First-principles data

| Crystal | Case | Functional | Remark | Result |
|---|---|---|---|---|
| adsorbate-free rutile-type SnO2(110) | ordered monolayer of the amine C4H11N (R-NH2 → RNH2*, R = butyl) | BEEF-vdW on rev-vdW-DF2 geometries | not checked against measurements; sensitive to the slab's thickness; a small difference, which magnifies errors; at one density or more, not every molecule is bonded to the surface | energy change per molecule added on taking the packing density from 3.11 to 4.66 per nm² (negative if energy is released) -0.7 eV |
| clean anatase TiO2(101) surface | ordered monolayer of the phosphonic acid C12H24F3O3P (R-PO(OH)2 → RPO3H* + H*, R = 12,12,12-trifluorododecyl, H* on a surface anion) | optB88-vdW on rev-vdW-DF2 geometries | not checked against measurements; a small difference, which magnifies errors; at one density or more, protons moved, so the layer isn't quite the equation's product | energy change per molecule added on taking the packing density from 3.45 to 3.88 per nm² (negative if energy is released) -3.1 eV |
| Al(111) (clean surface) | ordered monolayer of the alkyne C10H18 (R-C≡CH → RCC* + ½ H2, R = octyl) | BEEF-vdW on rev-vdW-DF2 geometries | not checked against measurements; a thicker slab binds a little more weakly; a small difference, which magnifies errors | energy change per molecule added on taking the packing density from 3.63 to 4.15 per nm² (negative if energy is released) 0.2 eV; energy change per molecule added on taking the packing density from 4.15 to 4.84 per nm² (negative if energy is released) -0.7 eV |